Simulation summary

Calculations on Bi migration by the vacancy mechanism in IrAl in Pm-3m (on Ir's site, paired with a vacancy of Ir) with RPBE on r2SCAN geometries (remark: not checked against measurements; an upper bound; activation energies built on it missed their lab check) yield a migration barrier (in all three dimensions) of 3.62 eV and a top of the highest hop in which the guest moves (above the lowest guest-vacancy pair) of 1.34 eV.
With RPBE+D4, we obtain for diffusion of the interstitial O in bulk NiAl (remark: the same calculation in r2SCAN missed its lab check) a migration barrier of 0.07 eV.
Calculations on Sc diffusing by the vacancy mechanism in Ru-Ti compound RuTi in Pm3̄m (initial configuration Sc on Ru site plus V(Ru), ground-state pair has Sc shifted to the Ti site) with r2SCAN (remark: not checked against measurements; a structure wasn't relaxed in its final electronic state; an upper bound; activation energies built on it missed their lab check) yield a migration barrier (in all three dimensions) of 4.44 eV and a top of the highest hop in which the guest moves (above the lowest guest-vacancy pair) of 2.78 eV.
With RPBE on r2SCAN geometries, we obtain for Ca diffusing by the vacancy mechanism in Os-Al compound OsAl in Pm3̄m (on the Al sublattice, in a pair with one Al vacancy) (remark: not checked against measurements; an upper bound; activation energies built on it missed their lab check) a migration barrier (in all three dimensions) of 4.13 eV and a top of the highest hop in which the guest moves (above the lowest guest-vacancy pair) of 3.04 eV.
Calculations on diffusion of the pair of substitutional Sn and a vacancy on Si sites along the (113) twin boundary in C54 TiSi2 (with a the shortest axis and c the longest) with r2SCAN (remark: not checked against measurements) yield a migration barrier (along [1-10]) of 1.67 eV, a migration barrier (in the plane, perpendicular to [1-10]) of 2.42 eV, a migration barrier in the easiest direction minus the bulk's of 0.88 eV and a migration barrier in the easiest direction minus the bulk's, plus the segregation energy of -1.83 eV.
With RPBE, we obtain for the Si vacancy on Ni/Si-terminated δ-Ni2Si(011) (bulk-truncated surface, most stable termination) (remark: the same calculation in r2SCAN missed its lab check on pure metals' adatoms; a lower path may exist; a lower form of the defect may exist; may depend on the cell's size; this ideal face wouldn't be stable in equilibrium) a migration barrier (along [100]) of 0.96 eV and a migration barrier (across [100]) of 0.87 eV.
Calculations on diffusion of the Al self-interstitial along the coincidence interface of NiAl(110) with N-terminated wurtzite AlN(000-1) (8:11 supercell match, relative rotation 12.4°, with the strain (3.7% and -2.7%) applied to AlN) with RPBE (remark: the same calculation in r2SCAN missed its lab check; an idealized interface; the defect's lowest form includes an antisite, and might come apart; a path might leave an antisite behind; may depend on the cell's width) yield a migration barrier (along [001]) of 2.32 eV, a migration barrier in the easiest direction minus the bulk's of 1.36 eV and a migration barrier in the easiest direction minus the bulk's, plus the segregation energy of -3.34 eV.
Calculations on Ta migration by the interstitial mechanism in VN in P-6m2 with RPBE on r2SCAN geometries (remark: not checked against measurements; a lower path may be missing) yield a migration barrier (within the (001) plane) of 3.35 eV and a solution energy at the highest saddle (against bulk Ta) of 12.51 eV.
With r2SCAN, we obtain for diffusion of the Ti vacancy along the Σ11 (113)[1-10] symmetric tilt grain boundary in rock-salt TiN (remark: not checked against measurements) a migration barrier (along [33-2]) of 2.51 eV.
Calculations on Ag migration by the interstitial mechanism in Ti3SiC2 in P63/mmc with r2SCAN (remark: not checked against measurements) yield a migration barrier (within the (001) plane) of 0.07 eV and a solution energy at the highest saddle (against bulk Ag) of 2.25 eV.
With r2SCAN, we obtain for La migration by the vacancy mechanism in IrO2 in P42/mnm (on Ir's site, paired with a vacancy of Ir) (remark: not checked against measurements; a structure wasn't relaxed in its final electronic state; activation energies built on it missed their lab check) a migration barrier (along [001]) of 4.81 eV, a upper bound on the migration barrier (in all three dimensions) of 5.01 eV and a top of the highest hop in which the guest moves (above the lowest guest-vacancy pair) of 2.43 eV.
With RPBE on r2SCAN geometries, we obtain for Cd diffusing by the vacancy mechanism in titanium tantalum nitride TiTaN₂ in I4₁/amd (atomically ordered alloy, impurity substituting for nitrogen and paired with a vacant nitrogen site) (remark: not checked against measurements; activation energies built on it missed their lab check) a migration barrier (along [010]) of 2.30 eV, a upper bound on the migration barrier (in all three dimensions) of 2.37 eV and a top of the highest hop in which the guest moves (above the lowest guest-vacancy pair) of 1.50 eV.
With r2SCAN, we obtain for Fe migration by the interstitial mechanism in CoSi2 in Fm-3m (remark: not checked against measurements) a migration barrier (in all three dimensions) of 2.80 eV and a solution energy at the highest saddle (against bulk Fe) of 2.50 eV.
Calculations on Nb diffusing by the vacancy mechanism in titanium silicide Ti₅Si₃ in P6₃/mcm (on the Ti sublattice, in a pair with one Ti vacancy) with RPBE on r2SCAN geometries (remark: not checked against measurements; activation energies built on it missed their lab check) yield a migration barrier (along [001]) of 2.88 eV, a upper bound on the migration barrier (in all three dimensions) of 3.45 eV and a top of the highest hop in which the guest moves (above the lowest guest-vacancy pair) of 1.91 eV.
Calculations on Vac_{Al} migration in Rh-Al compound RhAl in Pm3̄m (host-atom diffusion) with r2SCAN (remark: not checked against measurements; activation energies built on it missed their lab check) yield a migration barrier (in all three dimensions) of 2.19 eV.
Calculations on V migration by the interstitial mechanism in Ta2C in P-3m1 with RPBE on r2SCAN geometries (remark: not checked against measurements) yield a migration barrier (within the (001) plane) of 2.77 eV, a upper bound on the migration barrier (in all three dimensions) of 4.06 eV and a solution energy at the highest saddle (against bulk V) of 8.26 eV.
With RPBE on r2SCAN geometries, we obtain for Pd diffusing by the vacancy mechanism in tungsten silicide WSi₂ in I4/mmm (on the W sublattice, in a pair with one W vacancy) (remark: not checked against measurements; an upper bound; activation energies built on it missed their lab check) a migration barrier (within the (001) plane) of 6.36 eV, a upper bound on the migration barrier (in all three dimensions) of 7.28 eV and a top of the highest hop in which the guest moves (above the lowest guest-vacancy pair) of 2.86 eV.
Calculations on Sb diffusing by the vacancy mechanism in vanadium nitride V₂N in P3̄1m (on the V sublattice, in a pair with one V vacancy) with RPBE on r2SCAN geometries (remark: not checked against measurements; activation energies built on it missed their lab check) yield a migration barrier (along [001]) of 3.98 eV, a upper bound on the migration barrier (in all three dimensions) of 4.07 eV and a top of the highest hop in which the guest moves (above the lowest guest-vacancy pair) of 3.98 eV.
With r2SCAN, we obtain for Ca diffusing by the vacancy mechanism in Ru-Al compound Ru₂Al₃ in I4/mmm (on the Ru sublattice, in a pair with one Ru vacancy) (remark: not checked against measurements; activation energies built on it missed their lab check) a migration barrier (within the (001) plane) of 3.77 eV, a upper bound on the migration barrier (in all three dimensions) of 9.16 eV and a top of the highest hop in which the guest moves (above the lowest guest-vacancy pair) of 3.77 eV.
With r2SCAN, we obtain for Ru diffusing by the vacancy mechanism in hafnium carbide HfC in Fm3̄m (on the Hf sublattice, in a pair with one Hf vacancy) (remark: not checked against measurements; a lower path may be missing; activation energies built on it missed their lab check) a migration barrier (in all three dimensions) of 4.55 eV and a top of the highest hop in which the guest moves (above the lowest guest-vacancy pair) of 3.71 eV.
With optB86b-vdW on r2SCAN geometries, we obtain for Mg migration by the vacancy mechanism in RhSi in Pnma (on Si's site, paired with a vacancy of Si, axes b < a < c) (remark: not checked against measurements; activation energies built on it missed their lab check) a migration barrier (along [010]) of 0.98 eV, a upper bound on the migration barrier (in all three dimensions) of 1.86 eV and a top of the highest hop in which the guest moves (above the lowest guest-vacancy pair) of 0.43 eV.
With RPBE on r2SCAN geometries, we obtain for Bi diffusing by the vacancy mechanism in niobium nitride NbN in P6̄m2 (on the Nb sublattice, in a pair with one Nb vacancy) (remark: not checked against measurements; activation energies built on it missed their lab check) a migration barrier (within the (001) plane) of 3.00 eV, a upper bound on the migration barrier (in all three dimensions) of 3.32 eV and a top of the highest hop in which the guest moves (above the lowest guest-vacancy pair) of 1.67 eV.
Calculations on migration of the Au interstitial in tantalum boride TaB₂ in P6/mmm with RPBE on r2SCAN geometries (remark: not checked against measurements) yield a migration barrier (within the (001) plane) of 3.78 eV, a upper bound on the migration barrier (in all three dimensions) of 5.14 eV, a solution energy at the highest saddle (against bulk Au) of 12.29 eV, an energy of the true interstitial above the lowest form, where it takes a host atom's site of 4.93 eV and a migration barrier as a true interstitial, never resting on a host atom's site of 0.24 eV.
With PBEsol, we obtain for migration of the Cr interstitial in cubic CaF₂ (path: the lowest for long-range travel, charge +3) (remark: not checked against measurements) a migration barrier of 1.97 eV and a migration volume (positive if pressure raises the barrier) of 6.2 Å³.